{"compound": "AlZnPS", "space_group": "Pmn21", "system": "temperature: 300", "method": "r²SCAN", "lattice thermal conductivity along c at 300 K by the Boltzmann equation in r2SCAN [W/(m K)]": 17.78}
{"compound": "ZnMgS2", "space_group": "Pna21", "system": "temperature: 300", "method": "r2SCAN+rVV10", "lattice thermal conductivity along c at 300 K by the Boltzmann equation in r2SCAN [W/(m K)]": 13.48}
{"compound": "wurtz-stannite HgAg2GeS4", "system": "temperature: 300", "method": "r²SCAN", "lattice thermal conductivity along c at 300 K by the Boltzmann equation in r2SCAN [W/(m K)]": 0.39}
{"compound": "AgCuZnSiTe4", "space_group": "I-4", "system": "temperature: 300", "method": "r2SCAN+rVV10", "lattice thermal conductivity along c at 300 K by the Boltzmann equation in r2SCAN [W/(m K)]": 3.18}
{"compound": "Al2Si2O7", "space_group": "C2/c", "system": "temperature: 300, grain: 1000", "method": "r²SCAN", "lattice thermal conductivity along c at 300 K by the Boltzmann equation in r2SCAN [W/(m K)]": 22.84}
{"compound": "Al2BeSiN4", "space_group": "Pmn21", "system": "temperature: 300", "method": "r²SCAN", "lattice thermal conductivity along c at 300 K by the Boltzmann equation in r2SCAN [W/(m K)]": 97.30}
{"compound": "AgNa3S2", "space_group": "R-3c", "system": "temperature: 300", "method": "r²SCAN", "lattice thermal conductivity along c at 300 K by the Boltzmann equation in r2SCAN [W/(m K)]": 2.76, "rise in the lattice thermal conductivity in r2SCAN at 300 K with one isotope of each element [%]": 0.2}
{"compound": "Mg2CdZn2Te5", "space_group": "C2", "system": "temperature: 300", "method": "r2SCAN+rVV10", "lattice thermal conductivity along c at 300 K by the Boltzmann equation in r2SCAN [W/(m K)]": 6.12}
{"compound": "HfSnO4", "space_group": "P2/c", "system": "temperature: 300", "method": "r²SCAN", "lattice thermal conductivity along c at 300 K by the Boltzmann equation in r2SCAN [W/(m K)]": 18.29}
{"compound": "Bi4CaO9", "space_group": "Cmc21", "system": "temperature: 300", "method": "r²SCAN", "lattice thermal conductivity along c at 300 K by the Boltzmann equation in r2SCAN [W/(m K)]": 2.59}
{"compound": "MoLi3O4", "space_group": "P-1", "system": "temperature: 300", "method": "r²SCAN", "lattice thermal conductivity along c at 300 K by the Boltzmann equation in r2SCAN [W/(m K)]": 4.91}
{"compound": "CdAg2SiTe3Se", "space_group": "P1", "system": "temperature: 300", "method": "r2SCAN+rVV10", "lattice thermal conductivity along c at 300 K by the Boltzmann equation in r2SCAN [W/(m K)]": 0.39}